DFT results

DFT (PBEsol) run on cubic ScAlO3 (Pm-3m, no. 221) finished: wavenumber of the lowest-lying optical phonon at the Brillouin zone centre (negative if imaginary) = -264.7 cm^-1
hybrid DFT (HSE06) run on gamma-TiCu (P4/nmm), +3% biaxial strain in the (110) plane finished: wavenumber of the lowest-lying optical phonon at the Brillouin zone centre (negative if imaginary) = 153.5 cm^-1
DFT (PBEsol) run on tetragonal Ti5Re3 (P4/mmm, no. 123) finished: wavenumber of the lowest-lying optical phonon at the Brillouin zone centre (negative if imaginary) = 56.72 cm^-1, ρph(300 K) in the ab plane = 35.55 μΩ cm, e-ph resistivity at 300 K (I ∥ c) = 84.46 μΩ cm, electron-phonon coupling constant λ = 0.815, electron mean free path λ (300 K) = 2.663 nm
DFT (r2SCAN) run on orthorhombic Ca6PtAg (Amm2, no. 38), ε = +2.25% along [010], all other strain components zero finished: wavenumber of the lowest-lying optical phonon at the Brillouin zone centre (negative if imaginary) = 55.50 cm^-1
hybrid DFT (HSE06) run on trigonal Nb4WMo (P-3m1, no. 164) finished: wavenumber of the lowest-lying optical phonon at the Brillouin zone centre (negative if imaginary) = 136.8 cm^-1
PET-OMAD-S (machine-learned potential) run on hexagonal CaHOBr (P63mc, no. 186), lattice parameters set to SrHOBr values finished: wavenumber of the lowest-lying optical phonon at the Brillouin zone centre (negative if imaginary) = 36.46 cm^-1
PBEsol+D3(BJ) run on tetragonal Cs2SrF4 (I4/mmm, no. 139), (001) in-plane biaxial strain of -1% finished: wavenumber of the lowest-lying optical phonon at the Brillouin zone centre (negative if imaginary) = 37.72 cm^-1
r2SCAN+D3(BJ)-ATM run on cubic double perovskite Sr2AlNbO6 finished: wavenumber of the lowest-lying optical phonon at the Brillouin zone centre (negative if imaginary) = 40.76 cm^-1, average ε∞ = 4.238, long-wavelength index of refraction (isotropic average) = 2.059, optical anisotropy Δn (ne − no) = 0.000